DFT results

B2 AlRu by PBEsol => near-Fermi-level density of states (DOS, window half-width ≈ 0.2 eV) 0.773 states/eV per atom, average vF 5.719 10⁵ m/s
rhombohedral Fe6LiGe3Si (space group R3m) by PBE => V/N 12.7 Å³/atom